Crystal  System  Method  Remark  log10 of the forward rate constant from the adsorbed state (s⁻¹) at 250 °C
α-cristobalite SiO2(101) with 4.9 OCH3 per nm²  reaction aniline → C6H6N(CH3)* + H* (in which the surface's O-C bond parts, with what it took from the surface in brackets), 1.63 nm² cell, gas at 10 Pa  transition-state theory on rev-vdW-DF2//r2SCAN+rVV10  this method missed its lab check on sticking probabilities; with estimated vibrations  -13.9